Simulation summary

ordered Ge₀.₈₇₅Si₀.₁₂₅ (Cm) by HSEsol (remark: doubtful: the step to a band edge, which was taken from another method's bands, may not hold here) => computed band gap 0.8 eV
ordered BaHf₀.₅Ti₀.₅O₃ (Pmm2), at 3 GPa by PBE => V/N 14 A^3/atom
NbWS4 (P-6m2) by vdW-DF-cx => V/N 18 A^3/atom
InGaSe2 (P-6m2) by SevenNet-l3i5+D3(BJ) (machine-learned potential) => G_Hill 12.06 GPa, E_Hill 32.06 GPa, elastic constant C11 64.99 GPa, elastic constant C12 32.00 GPa, elastic constant C13 13.91 GPa, elastic constant C33 43.58 GPa